compound, system, theory, remark, ¹⁷O NMR quadrupolar coupling parameter C_Q [MHz]
low-density non-crystalline InGaZnO₄ (mass density 5.24 g/cm³), "O atom (bonded to 2 Ga and 1 Zn; 3.32 Å from the defect) at an O vacancy (charge +2; the missing O was bonded to 2 In and 1 Zn; nearest metals In at 2.0 Å, In at 2.1 Å, Zn at 2.3 Å, Ga at 3.1 Å and Zn at 3.2 Å)", LAK on r2SCAN geometries, such values missed their lab check; a learned potential made the glass; includes a lasting rearrangement of the glass, 4.43